compound  system  method  remark  result
a-InGaO (In:Ga = 1:2)  Ga atom (bonded to 5 O; to 4 O without the defect; 3.76 Å from the defect) at an O vacancy (charge 0; the missing O was bonded to 1 In and 3 Ga; nearest metals In at 1.8 Å, Ga at 1.9 Å, Ga at 2.3 Å, Ga at 2.3 Å and Ga at 3.2 Å)  HSE06 on r2SCAN geometries  such values missed their lab check; a learned potential made the glass  C_Q(⁷¹Ga) -9.2 MHz
the gas-phase reaction ZrCp2(OH)2 → ZrCp2(OH) + OH  -  r2SCAN-D4//PBE0-D3(BJ)  not checked against measurements  ΔH_diss(298 K) of the bond 434.9 kJ mol⁻¹
a regular Si-Si bond near the interface of SiO2 on Si(001)  0.2 Å into the amorphous SiO2 from interface 2, total charge 0, reaction: Si-Si + H2O → Si-OH + H-Si  RPBE  one path at one site in one model; the bonds that change differ from those named; an end point may not be fully relaxed; not checked against measurements  initial-state energy, E_IS, with the lone neutral site and H₂O in the gas phase as the energy zero 0.40 eV; transition-state energy, E_TS, with the bare neutral site and H₂O in the gas phase as the energy zero 2.76 eV; E_FS − E(site⁰) − E(H₂O, gas) 1.08 eV
a free-standing (011) film of 8 cation layers cut from monoclinic (P21/c) HfO2  with 3 HCl taken up on each face per 37 Å² cell  r2SCAN+rVV10  not checked against measurements; some molecules are loosely bound and turn easily; sensitive to the arrangement of H; the k-mesh can miss a band edge  ionization energy averaged over both surfaces 8.30 eV; E_vac − E_CBM averaged over both faces 4.13 eV; computed E_gap (counting any surface states) 4.2 eV
gas-phase reaction MoO(OiPr)4 → MoO(OiPr)3 + OiPr  -  a collision-limit estimate on r2SCAN-D4//PBE0-D3(BJ)  not checked against measurements  log10(k∞,max/s⁻¹) at 200 °C -10.7; log10(k∞,max/s⁻¹) at 300 °C -5.1; log10(k∞,max/s⁻¹) at 400 °C -1.1
Al substituting for Sc at the coincidence interface of Al3Sc(111) with N-terminated WC-type TaN(0001)  one antisite atom per 0.87 nm², matched at 1:4 surface cells, rotated by 0°, TaN strained by -1.6% and -1.6%  DFT (r2SCAN)  not checked against measurements; an idealized interface, with no sites tried inside the TaN; the conductor would break within itself first; the fracture surfaces are metastable  ΔE_seg (free surface) for an antisite atom moving from a bulk Al₃Sc substitutional site onto the Al₃Sc fracture surface, negative if bound -0.89 eV
gaseous MoF2Cl4  name: tetrachlorodifluoromolybdenum  ωB97X-D3(BJ)  -  Hirshfeld charge of the molybdenum atom 0.85 e; q_Hirshfeld per F atom -0.19 e; q_Hirshfeld per Cl atom -0.12 e
amorphous In-Ga-Zn oxide (In:Ga:Zn = 1:3:2)  Ga atom (bonded to 5 O; 3.58 Å from the defect) at an O vacancy (charge 0; the missing O was bonded to 1 Ga and 3 Zn; nearest metals Zn at 1.4 Å, Ga at 1.6 Å, Zn at 2.0 Å, Zn at 2.0 Å and Ga at 3.1 Å)  DFT (r2SCAN)  not checked against measurements; a learned potential made the glass; with the core hole its sign may differ  initial-state chemical shift of the Ga 1s binding energy from its mean in the defect-free film -0.03 eV; defect-induced initial-state shift in the Ga 1s binding energy of the same atom -0.06 eV
tungsten-doped R3m InGaZnO₄ with a dopant concentration of 3.1×10²¹ cm⁻³ (25% of the indium sites)  crystal with Ga and Zn in separate layers, periodic array of neutral dopants, at the undoped r2SCAN lattice, no spin-orbit coupling  HSE06 on r2SCAN geometries  not checked against measurements; dopant states pin the Fermi level, so the carrier count is an estimate  electron–dopant scattering potential (rms matrix element × cell volume) for states 1.12 Å⁻¹ apart and 2.69 eV from the band edge 20 eV Å³
breakup of the free negative ion WOCl₄(C₂H₄)⁻ into WOCl₃(C₂H₄)⁻ and Cl fragments  -  ωB97M-V//ωB97X-D3(BJ)  not checked against measurements  energy change on dissociation at 0 K 3.01 eV
NMe3 adsorbed on TiN(111), with a full layer of NH in the places of the next N  coverage 1.08 per nm², intact  r2SCAN+rVV10  not checked against measurements; an idealized termination  adsorption energy, negative when adsorption is favourable -0.44 eV
polar orthorhombic (Pca21) Hf₀.₅Zr₀.₅O₂ with Ga on 12.5% of the cation sites and compensating vacancies on 3.12% of the O sites  (001) film at -2% biaxial strain, one quasi-random Hf14Zr14Ga4O62 cell, single domain, axis 1 the long one and 3 along the polarization as counted from fluorite  DFT (r2SCAN)  not checked against measurements  e33 -0.90 C/m2; e31 -1.22 C/m2; e32 -1.67 C/m2; e15 -0.09 C/m2; e24 0.66 C/m2
non-crystalline In–Ga–Zn oxide with [In]:[Ga]:[Zn] = 4:2:3  O atom (bonded to 2 In, 1 Ga and 1 Zn at 1.99 to 2.15 Å), defect-free, quenched sample 4  r2SCAN with semicore states  such values missed their lab check; a learned potential made the glass  nuclear quadrupole coupling constant C_Q of ¹⁷O -1.67 MHz
amorphous Si3N4 with 4.3 NH2 and 4.3 NH per nm²  reaction N-H* + HfCl4 → N-HfCl3* + HCl at a full inhibitor layer of hexafluoroacetylacetone (enol) (bound by Hhfac + NH2* → C5HO2F6* + NH3; 1.7 per nm²), less one molecule per cell,, 1.16 nm² cell, gas at 10 Pa  transition-state theory on ωB97M-V//r2SCAN+rVV10  not checked against measurements; an unconfirmed saddle; its edge-sharing tetrahedra may be unusually reactive; one patch of a glass that a learned potential made; the slab has a lower form; with estimated vibrations  Arrhenius activation energy of the reaction from the adsorbed state at 250 °C 1.34 eV; base-10 logarithm of the unimolecular rate constant from the adsorbed state in s⁻¹ at 250 °C 0.2; log10 of the fraction of impinging molecules that react at 250 °C 0.0
methylated a-SiO₂ (SiOCH model) with 2.8 Si-CH₃ and 1.4 OH per nm²  reaction OH* + PhCOOH → C7H5O2* + H2O (PhCOOH = benzoic acid), 1.45 nm² cell, gas at 10 Pa  transition-state theory on r2SCAN+rVV10  this method missed its lab check on sticking probabilities; one patch of a glass that a learned potential made; the slab may have a lower form  log10 of the net rate per site in s⁻¹ at 150 °C, ignoring competing reactions -4.0; log10 of the net rate per site in s⁻¹ at 250 °C, ignoring competing reactions -3.5; log10 of the net rate per site in s⁻¹ at 350 °C, ignoring competing reactions -3.2; log10 of the net rate per site in s⁻¹ at 450 °C, ignoring competing reactions -2.9
CH₃CH adsorbed on NiAl(110) exposing both Al and Ni atoms  -  r2SCAN+rVV10//rev-vdW-DF2  the same calculation in rev-vdW-DF2 missed its lab check  formation energy ΔE_f with respect to gaseous CH₄ and H₂ 2.23 eV
N adatom layer on IrAl(110) terminated by both Al and Ir atoms  1.02 nm² cell  rev-vdW-DF2  not checked against measurements; the surface itself rearranges; lies above a mixture of thinner and denser layers in rev-vdW-DF2  E_form per adsorbate (mean, 7.8 nm⁻², N₂(g) reference) 0.26 eV; E_form per adsorbate (mean, 9.8 nm⁻², N₂(g) reference) 0.30 eV
the Σ5 (001) twist grain boundary in rock-salt TiC  -  DFT (PBEsol)  not checked against measurements  GB energy 1.680 J m⁻²
S substituting for Co at the coincidence interface of B20 CoSi(001) with two sheets of graphene  one solute atom per 0.77 nm², matched at 4:15 surface cells, rotated by 15°, graphene strained by 0.8% and -3%  r2SCAN+rVV10  not checked against measurements; an idealized interface, with no sites tried inside the graphene; may not be fully relaxed; the host has moments that may be an artifact; the interface was relaxed in a higher electronic state; the solute relaxes over 1 Å off that site  min E_seg vs. substitutional solute in bulk CoSi (E_seg < 0: segregation favored) -4.67 eV
gas-phase abstraction Ru(CH2CHCHCH2)(PhEt) + H → Ru(cyclo[C(CHCH3)CHCHCHCHCH])(CH2CHCHCH2) + H2  PhEt: ethylbenzene  r2SCAN-D4//ωB97X-D3(BJ)  the same calculation in ωB97M-V missed its lab check on activation energies  H(TS) − H(separated reactants) at 298 K on the doublet (S = 1/2) surface -11.5 kJ mol⁻¹
P21/c Hf₀.₅Zr₀.₅O₂ with 6.25% of the cations replaced by Sr, charge-balanced by O vacancies at 3.12% site concentration  stress-free, one quasi-random Hf15Zr15Sr2O62 cell  r2SCAN+rVV10  -  Bader charge of Sr (average) 1.60 e; Bader charge of Hf (average) 2.71 e; Bader charge of Zr (average) 2.67 e; Bader charge of O (average) -1.35 e
clean Ru(0001) surface  reaction Ru(dmpd)2 → C14H21Ru* + H* (by C-H scission; Ru(dmpd)2 = bis(2,4-dimethylpentadienyl)ruthenium) at a full inhibitor layer of butanethiol (bound by BuSH → C4H9S* + ½ H2; 5.7 per nm²), less one molecule per cell,, 1.57 nm² cell, gas at 10 Pa  transition-state theory on rev-vdW-DF2//r2SCAN+rVV10  not checked against measurements; an unconfirmed saddle; with estimated vibrations  Arrhenius activation energy of the reaction from the adsorbed state at 250 °C 2.92 eV; base-10 logarithm of the unimolecular rate constant from the adsorbed state in s⁻¹ at 250 °C -15.8; log10 of the fraction of impinging molecules that react at 250 °C -30.3
aqueous reaction between HF and SiHF₂-H that breaks the Si–H bond  3 further explicit waters, etchant at 1 mol/L, associative path  ωB97M-V/C-PCM//B3LYP-D4  this method missed its lab check  Gibbs free energy of the reactant complex relative to the separated reactants at 25 °C 28.7 kJ mol⁻¹; ΔG(separated reactants → TS1) for Si-F formation with 2 H transfers at 25 °C 32.0 kJ mol⁻¹; Gibbs energy of the addition intermediate at 25 °C measured from the isolated reactants 19.8 kJ mol⁻¹; ΔG(TS2, Si–H cleavage + H transfer) vs. separated reactants at 25 °C 61.2 kJ mol⁻¹; G(product complex) − G(separated reactants) at 25 °C -70.5 kJ mol⁻¹
Sb (single atom) / free-standing pristine 1L 1T-PtS₂  where it lands, in a periodic sheet of 48 atoms  HSE06+rVV10 on r2SCAN+rVV10 geometries  -  HOMO energy relative to the vacuum level on the atom's side -5.82 eV; lowest unoccupied molecular orbital (LUMO) energy with respect to the vacuum on the atom's side of the sheet -4.78 eV